{"formula": "bare, unpassivated (110) InAs", "case": "surface As atom (bonded to H and 3 In; 0.4 Å below the adsorbate-free surface's top heavy atom) beside the adsorbed product of the step H2S → SH* + H* (H2S dissociates at a bond to H), adsorbate coverage of 0.64 per nm²", "xc": "r²SCAN+rVV10", "remark": "the product may have lower forms", "internuclear distance of the arsenic-hydrogen bond [Å]": 1.51, "smallest bond length d(As–In) [Å]": 2.63, "longest As-In bond distance [Å]": 2.75}